{"formula": "ZrSnS3", "sg": "Pnma", "xc": "r2SCAN+rVV10", "bulk modulus B_0 [GPa]": 32}
{"formula": "Sr15Ni5O24", "sg": "Pmmm", "xc": "r2SCAN", "theoretical band gap [eV]": 0.00}
{"formula": "SmPt3Al9", "sg": "R32", "xc": "PBEsol", "cell volume per atom [A^3/atom]": 17.5}
{"formula": "Ba2BiGaO6", "sg": "Fm-3m", "xc": "HSE06", "theoretical minimum direct energy gap [eV]": 0.31}
{"formula": "Ti2ReIr", "sg": "P4/mmm", "xc": "r2SCAN", "bulk modulus B_0 [GPa]": 248}
{"formula": "LaGa2P3", "sg": "P3m1", "case": "spin-paired calculation", "xc": "r2SCAN+rVV10", "formation energy per atom [eV per atom]": -0.84}
{"formula": "Li2Bi4Se7", "sg": "R-3m", "xc": "r2SCAN+rVV10", "shear modulus [GPa]": 12, "Young's modulus E [GPa]": 31}
{"formula": "CuB2O4", "sg": "I-4", "xc": "r2SCAN+U", "net spin moment [μ_B/atom]": 0.00}
{"formula": "RbCuCoO2", "sg": "P21", "xc": "r2SCAN+U", "formation energy per atom [eV per atom]": -1.06}
{"formula": "Hf2TiNbGa2", "sg": "P42/mmc", "xc": "r2SCAN", "net spin moment [μ_B/atom]": 0.00}
{"formula": "EuNi3N3", "sg": "P6/mmm", "xc": "r2SCAN", "formation energy per atom [eV per atom]": 0.20}
{"formula": "Zn9Be2Mn2As2Te10", "sg": "P3m1", "xc": "r2SCAN+rVV10", "net spin moment [μ_B/atom]": 0.00}